{"formula": "Ca2LaPd2", "sg": "P2_1/m", "xc": "r²SCAN", "volume-normalised absorption cross-section of a small spherical particle in water over 400–700 nm [μm²/μm³]": 27, "volume-normalised absorption cross-section of a small spherical particle in water over 700–1350 nm [μm²/μm³]": 7.2}